formula  method  remark  harmonic Gibbs free energy of adsorption at 10 Pa and 200 °C [eV]  harmonic Gibbs free energy of adsorption at 10 Pa and 300 °C [eV]  harmonic Gibbs free energy of adsorption at 10 Pa and 400 °C [eV]
CH3CHCHC(CH3)O adsorbed on Mo(110)  optB88-vdW//rev-vdW-DF2  the same calculation in rev-vdW-DF2 missed its lab check on binding energies  -1.52  -1.21  -0.89